DFT results

a-InGaZnO4 cooled at a rate of 270 × 10¹² K/s, O atom (bonded to 1 In, 2 Ga and 1 Zn; 3.84 Å from the defect) at an O vacancy holding two H (charge +2; as one H on metal and a hydroxyl; the missing O was bonded to 3 Zn; nearest metals Zn at 1.8 Å, Zn at 2.2 Å, Zn at 2.5 Å, Zn at 3.2 Å and In at 3.7 Å)
functional: LAK on r2SCAN geometries
remark: such values missed their lab check; a learned potential made the glass
quadrupole coupling C_Q of ¹⁷O: 3.28 MHz

non-crystalline In–Ga–Zn oxide with [In]:[Ga]:[Zn] = 1:2:1, O atom (bonded to 1 In and 2 Ga; 3.00 Å from the defect) at interstitial H (charge +1; as a hydroxyl; nearest metals Ga at 2.3 Å, Zn at 2.4 Å, Ga at 2.5 Å, Zn at 2.7 Å and Ga at 2.9 Å)
functional: DFT (r2SCAN)
remark: such values missed their lab check; a learned potential made the glass
quadrupole coupling C_Q of ¹⁷O: 5.66 MHz
field-gradient asymmetry η: 0.65

a-In-Ga-O (cation ratio In:Ga = 1:2), O atom (bonded to 3 Ga at 1.83 to 1.95 Å), melt-quench model no. 2, without defects
functional: LAK on r2SCAN geometries
remark: such values missed their lab check; a learned potential made the glass
quadrupole coupling C_Q of ¹⁷O: 5.78 MHz

amorphous In-Ga oxide (In:Ga = 3:1), O atom (bonded to 2 In and 1 Ga; to 3 In and 1 Ga without the defect; 2.84 Å from the defect) at an O vacancy holding one H (charge -1; as H on metal; the missing O was bonded to 2 In and 1 Ga; nearest metals In at 2.0 Å, In at 2.0 Å, In at 3.4 Å, In at 3.4 Å and In at 3.5 Å)
functional: DFT (r2SCAN)
remark: such values missed their lab check; a learned potential made the glass; metals trap two of the electrons, and in HSE06 such forms are almost never as stable as charge +1
quadrupole coupling C_Q of ¹⁷O: 4.61 MHz
field-gradient asymmetry η: 0.86

non-crystalline In–Ga–Zn oxide with [In]:[Ga]:[Zn] = 3:2:1, O atom (bonded to 4 In; 3.97 Å from the defect) at interstitial H (charge -1; as H on metal; nearest metals In at 1.9 Å, In at 1.9 Å, Zn at 2.7 Å, In at 3.2 Å and In at 3.3 Å)
functional: LAK on r2SCAN geometries
remark: such values missed their lab check; a learned potential made the glass; usually not the lowest form at this charge
quadrupole coupling C_Q of ¹⁷O: -1.90 MHz

non-crystalline In–Ga–Zn oxide with [In]:[Ga]:[Zn] = 2:1:2, O atom (bonded to 3 In and 1 Ga; 3.45 Å from the defect) at interstitial H (charge -1; as a hydroxyl; nearest metals In at 2.6 Å, In at 2.6 Å, Zn at 2.7 Å, Zn at 2.8 Å and Zn at 3.0 Å)
functional: LAK on r2SCAN geometries
remark: such values missed their lab check; a learned potential made the glass; it may ionize in a larger cell; metals trap two of the electrons, and in HSE06 such forms are almost never as stable as charge +1; includes a lasting rearrangement of the glass
quadrupole coupling C_Q of ¹⁷O: 2.13 MHz

amorphous In-Zn oxide (In:Zn = 5:1), O atom (of a hydroxyl; neighbours In at 2.19 Å (which has 6 O), Zn at 2.24 Å (4 O), In at 2.27 Å (6 O); H at 0.991 Å; 0.99 Å from the defect) at interstitial H (charge -1; as a hydroxyl; nearest metals Zn at 2.1 Å, In at 2.5 Å, In at 2.5 Å, In at 2.6 Å and In at 3.2 Å)
functional: LAK on r2SCAN geometries
remark: such values missed their lab check; a learned potential made the glass; it may ionize in a larger cell; metals trap two of the electrons, and in HSE06 such forms are almost never as stable as charge +1
quadrupole coupling C_Q of ¹⁷O: -5.11 MHz
field-gradient asymmetry η: 0.58

amorphous Ga-Zn oxide (Ga:Zn = 1:2), O atom (bonded to 4 Zn; 3.99 Å from the defect) at interstitial H (charge +1; as a hydroxyl; nearest metals Zn at 2.5 Å, Zn at 2.5 Å, Zn at 2.5 Å, Zn at 2.9 Å and Ga at 2.9 Å)
functional: LAK on r2SCAN geometries
remark: such values missed their lab check; a learned potential made the glass
quadrupole coupling C_Q of ¹⁷O: 2.50 MHz

non-crystalline In–Ga–Zn oxide with [In]:[Ga]:[Zn] = 2:2:1, O atom (bonded to 2 Ga and 1 Zn at 1.86 to 2.13 Å), melt-quench model no. 2, without defects
functional: LAK on r2SCAN geometries
remark: such values missed their lab check; a learned potential made the glass
quadrupole coupling C_Q of ¹⁷O: 4.40 MHz

non-crystalline In–Ga–Zn oxide with [In]:[Ga]:[Zn] = 2:1:1, O atom (neighbours In at 2.09 Å (which has 5 O), In at 2.16 Å (6 O), Zn at 2.33 Å (5 O), In at 2.38 Å (6 O); 2.59 Å from the defect) at interstitial H (charge -1; as H on metal; nearest metals Ga at 1.6 Å, Zn at 2.4 Å, In at 2.7 Å, In at 3.3 Å and In at 3.3 Å)
functional: LAK on r2SCAN geometries
remark: such values missed their lab check; a learned potential made the glass; usually not the lowest form at this charge
quadrupole coupling C_Q of ¹⁷O: 3.39 MHz
field-gradient asymmetry η: 0.58

amorphous In-Ga-Zn oxide (In:Ga:Zn = 10:1:1), O atom (bonded to 3 In; to 4 In without the defect; 3.80 Å from the defect) at an O vacancy (charge +2; the missing O was bonded to 3 In; nearest metals In at 2.3 Å, In at 2.3 Å, In at 2.5 Å, In at 3.1 Å and In at 3.2 Å)
functional: HSE06 on r2SCAN geometries
remark: such values missed their lab check; a learned potential made the glass; the sign means little, as η is near 1
quadrupole coupling C_Q of ¹⁷O: 4.58 MHz

amorphous In-Ga-Zn oxide (In:Ga:Zn = 5:1:6), O atom (bonded to 1 In, 1 Ga and 2 Zn at 1.84 to 2.38 Å), defect-free, quenched sample 1
functional: r2SCAN with semicore states
remark: such values missed their lab check; a learned potential made the glass
quadrupole coupling C_Q of ¹⁷O: -3.66 MHz

a-In-Zn-O (cation ratio In:Zn = 1:3), O atom (bonded to 2 In and 2 Zn at 1.99 to 2.19 Å), melt-quench model no. 4, without defects
functional: HSE06 on r2SCAN geometries
remark: such values missed their lab check; a learned potential made the glass
quadrupole coupling C_Q of ¹⁷O: 1.65 MHz

a-In-Ga-O (cation ratio In:Ga = 2:1), O atom (bonded to 3 In and 1 Ga; 3.61 Å from the defect) at an O vacancy (charge +2; the missing O was bonded to 2 In and 1 Ga; nearest metals Ga at 1.8 Å, In at 2.5 Å, In at 2.6 Å, In at 2.9 Å and In at 3.4 Å)
functional: HSE06 on r2SCAN geometries
remark: such values missed their lab check; a learned potential made the glass; includes a lasting rearrangement of the glass
quadrupole coupling C_Q of ¹⁷O: -2.88 MHz

a-In-Ga-O (cation ratio In:Ga = 1:1), O atom (bonded to 1 In and 2 Ga; 3.22 Å from the defect) at an O vacancy (charge +2; the missing O was bonded to 2 In and 1 Ga; nearest metals In at 2.2 Å, In at 2.4 Å, Ga at 2.8 Å, Ga at 3.1 Å and Ga at 3.4 Å)
functional: HSE06 on r2SCAN geometries
remark: such values missed their lab check; a learned potential made the glass; includes a lasting rearrangement of the glass
quadrupole coupling C_Q of ¹⁷O: 4.74 MHz

non-crystalline In–Ga–Zn oxide with [In]:[Ga]:[Zn] = 1:1:4, O atom (bonded to 4 Zn; 3.50 Å from the defect) at an O vacancy holding two H (charge +2; as one H on metal and a hydroxyl; the missing O was bonded to 1 In and 3 Zn; nearest metals Zn at 1.9 Å, Zn at 2.0 Å, Zn at 2.4 Å, In at 2.6 Å and Ga at 3.1 Å)
functional: DFT (r2SCAN)
remark: such values missed their lab check; a learned potential made the glass
quadrupole coupling C_Q of ¹⁷O: -3.61 MHz
field-gradient asymmetry η: 0.63